First-principles data

Q: What does r2SCAN+rVV10 with HSE06 band edges give for rhombohedral RbTbSe$_2$(10$\bar{1}$1) on cubic GaAs(110) (remark: 4f levels left out)?
A: The valence offset (film less substrate) is -0.120 eV and the conduction offset (film less substrate) is 1.11 eV.

Q: What does r2SCAN+rVV10 with HSE06 band edges give for cubic KCl(100) on cubic Ge(100)?
A: The valence offset (film less substrate) is -3.95 eV and the conduction offset (film less substrate) is 1.97 eV.

Task: estimate the r2SCAN+rVV10 with HSE06 band edges result for P-6m2 InSe(0001) on Fm-3m Li2Te(111).
Answer: valence offset (film less substrate) -0.924 eV and conduction offset (film less substrate) -2.74 eV

Task: estimate the r2SCAN+rVV10 with HSE06 band edges result for Fm-3m SrO(100) on F-43m TiPtGe(100).
Answer: valence offset (film less substrate) -3.51 eV and conduction offset (film less substrate) -0.244 eV

Task: estimate the r2SCAN+rVV10 with HSE06 band edges result for cubic PbTiO$_3$(100) on cubic AlP(100).
Answer: valence offset (film less substrate) -1.61 eV and conduction offset (film less substrate) -1.17 eV

Q: What does r2SCAN+rVV10 with HSE06 band edges give for P-3m1 ZrS2(0001) on Ia-3 AgSbF6(110)?
A: The valence offset (film less substrate) is 1.97 eV and the conduction offset (film less substrate) is 0.307 eV.

Task: estimate the r2SCAN+rVV10 with HSE06 band edges result for Pnma LaGaO3(100) on Pnma NdScO3(100) (remark: 4f levels left out).
Answer: valence offset (film less substrate) -0.0987 eV and conduction offset (film less substrate) -0.714 eV

Experiment gives the interface of Si with Ge a valence band offset of 0.83 eV (in size, film, Ge pseudomorphically strained on Si, X-ray photoelectron spectroscopy) and a conduction band offset of 0.24 eV (in size, 298 K, n-Ge on p-Si heterojunction, capacitance-voltage).
Q: What does r2SCAN+rVV10 with HSE06 band edges give for cubic Si(111) on cubic Ge(111)?
A: The valence offset (film less substrate) is -0.970 eV and the conduction offset (film less substrate) is -0.525 eV.

Task: estimate the r2SCAN+rVV10 with HSE06 band edges result for cubic CaO(100) on cubic BaF$_2$(110), fit 2.
Answer: valence offset (film less substrate) 3.68 eV and conduction offset (film less substrate) 0.162 eV

Q: What does r2SCAN+rVV10 with HSE06 band edges give for c-BN(110) on tetragonal SrWO$_4$(112)?
A: The valence offset (film less substrate) is 1.79 eV and the conduction offset (film less substrate) is 1.63 eV.

Q: What does r2SCAN+rVV10 with HSE06 band edges give for R-3m KSmS2(10-11) on F-43m ZnS(110) (remark: 4f levels left out)?
A: The valence offset (film less substrate) is 0.285 eV and the conduction offset (film less substrate) is -0.0279 eV.

Q: What does r2SCAN+rVV10 with HSE06 band edges give for rhombohedral InSe(0001) on cubic Cs$_2$TeCl$_6$(110)?
A: The valence offset (film less substrate) is 1.28 eV and the conduction offset (film less substrate) is -0.784 eV.